Calculated properties

CaEuTe2 (No. 166) / r²SCAN+rVV10 / permittivity at 633 nm (ε1): 6.8 / permittivity at 633 nm (ε2): 0.84